DFT results

BaCdIn3 in I-4m2, [100] axis strained uniaxially by -1% by HSE06 → calculated energy gap 0.00 eV
KSbO2 in C2/c by HSE06 → calculated energy gap 2.93 eV